DFT results

Compound	Method	Result
LuMg(110) deposited on SrBi₂O₄(100)	r2SCAN+rVV10	shortest nearest-neighbour distance across the interface 2.02 Å; interfacial dipole 1.48 eV
HgIn(112̄0) deposited on BAs(110)	r2SCAN+rVV10	shortest nearest-neighbour distance across the interface 2.25 Å; interfacial dipole -1.13 eV
TlCl(100) deposited on cubic C(100)	r2SCAN+rVV10	shortest nearest-neighbour distance across the interface 2.21 Å
ZrTe₃(001) deposited on AlSb(100)	r2SCAN+rVV10	shortest nearest-neighbour distance across the interface 2.70 Å; interfacial dipole -0.136 eV
Nb₂C(201) deposited on Ar(111)	r2SCAN+rVV10	shortest nearest-neighbour distance across the interface 2.87 Å; interfacial dipole 0.851 eV
Fm-3m YH2(111) on P63mc AlN(10-10)	r2SCAN+rVV10	shortest nearest-neighbour distance across the interface 1.66 Å; interfacial dipole -0.0389 eV
Ti₃AlN(100) deposited on LiF(100)	r2SCAN+rVV10	shortest nearest-neighbour distance across the interface 2.07 Å; interfacial dipole 2.00 eV
I4/mmm NbPd3(001) on Pm-3m SrTiO3(100)	r2SCAN+rVV10	shortest nearest-neighbour distance across the interface 2.05 Å; interfacial dipole 0.801 eV
Fm-3m NbC(100) on I4/mmm Sr4P2O(001)	r2SCAN+rVV10	shortest nearest-neighbour distance across the interface 2.64 Å; interfacial dipole 1.13 eV
ScSe(100) deposited on Rb₂Se(110)	r2SCAN+rVV10	shortest nearest-neighbour distance across the interface 2.76 Å; interfacial dipole 1.44 eV
1T'-MoTe₂(001) deposited on K₃Sb(0001)	r2SCAN+rVV10	shortest nearest-neighbour distance across the interface 3.48 Å; interfacial dipole 2.33 eV
Fm-3m Cu(111) on P-3m1 MgCl2(0001), fit 2	r2SCAN+rVV10	shortest nearest-neighbour distance across the interface 3.28 Å; interfacial dipole 0.664 eV
Nb₄AlC₃(0001) deposited on AlInAs₂(112) [zincblende (110)]	r2SCAN+rVV10	shortest nearest-neighbour distance across the interface 2.60 Å; interfacial dipole 0.319 eV
TiAl(101) deposited on SnO₂(101)	r2SCAN+rVV10	shortest nearest-neighbour distance across the interface 1.79 Å; interfacial dipole -0.979 eV
Cu(110) deposited on LiO(112̄0)	r2SCAN+rVV10	shortest nearest-neighbour distance across the interface 1.87 Å; interfacial dipole 1.40 eV
Au(111) deposited on Sr₂B₂O₅(001)	r2SCAN+rVV10	shortest nearest-neighbour distance across the interface 2.38 Å; interfacial dipole 1.53 eV
TaN(101̄0) [P6̄2m] deposited on WSe₂(0001)	r2SCAN+rVV10	shortest nearest-neighbour distance across the interface 2.76 Å
P63/mmc Ti(0001) on F-43m GaSb(111)B, fit 3	r2SCAN+rVV10	shortest nearest-neighbour distance across the interface 2.72 Å; interfacial dipole -0.394 eV
MoB₂(011̄2) deposited on hexagonal GaN(112̄0)	r2SCAN+rVV10	shortest nearest-neighbour distance across the interface 1.48 Å; interfacial dipole 0.189 eV
Pt(111) deposited on SnWO₄(010)	r2SCAN+rVV10	shortest nearest-neighbour distance across the interface 2.61 Å; interfacial dipole 1.25 eV
TaN(101̄1) [P6̄2m] deposited on AlGaN₂(100) [wurtzite (11-20)]	r2SCAN+rVV10	shortest nearest-neighbour distance across the interface 1.90 Å; interfacial dipole 0.252 eV
MoP(101̄0) deposited on CdO(100)	r2SCAN+rVV10	shortest nearest-neighbour distance across the interface 1.73 Å; interfacial dipole 2.23 eV
Au(110) deposited on PbBr₂(001)	r2SCAN+rVV10	shortest nearest-neighbour distance across the interface 2.73 Å; interfacial dipole 0.340 eV
Nb₂AlC(101̄0) deposited on BaSiF₆(112̄0)	r2SCAN+rVV10	shortest nearest-neighbour distance across the interface 2.18 Å; interfacial dipole 0.916 eV
P63/mmc NbSe2(0001) on Fm-3m HgF2(111)	r2SCAN+rVV10	shortest nearest-neighbour distance across the interface 2.87 Å; interfacial dipole -0.843 eV
Si(111) deposited on RbTmO₂(101̄4)	r2SCAN+rVV10	shortest nearest-neighbour distance across the interface 1.68 Å
Al(100) deposited on ZnCl₂(110)	r2SCAN+rVV10	shortest nearest-neighbour distance across the interface 2.34 Å; interfacial dipole -0.494 eV
Au(111) deposited on InF₃(0001)	r2SCAN+rVV10	shortest nearest-neighbour distance across the interface 2.36 Å; interfacial dipole -1.37 eV
Mo(111) deposited on ZnGeO₃(0001)	r2SCAN+rVV10	shortest nearest-neighbour distance across the interface 2.12 Å; interfacial dipole 0.174 eV
Pt₃Ge(101) deposited on RbF(100)	r2SCAN+rVV10	shortest nearest-neighbour distance across the interface 1.97 Å; interfacial dipole 2.89 eV
FeRh(100) deposited on MgO(100)	r2SCAN+rVV10	shortest nearest-neighbour distance across the interface 2.26 Å; interfacial dipole 1.76 eV
BAs(110) deposited on Si(111)	r2SCAN+rVV10	shortest nearest-neighbour distance across the interface 2.05 Å